DFT results

Calculations on rhombohedral La2PbHfO6 (No. 148) (under 3 GPa pressure) with r²SCAN+SOC yield a calculated smallest direct gap of 2.655 eV.

With HSEsol, we obtain for BaAl2ZrO6 (R32) (at 6 GPa) a calculated smallest direct gap of 4.536 eV.

With DFT (LDA), we obtain for BiSbSeTe2 (C2/m) (-0.8% biaxial strain in the (100) plane) (remark: doubtful: the gap is so narrow that the bands may be crossed or inverted) a calculated smallest direct gap of 0.081 eV.

Calculations on HfZr2SnO8 (P-4m2) with DFT-PBE yield a calculated smallest direct gap of 2.641 eV.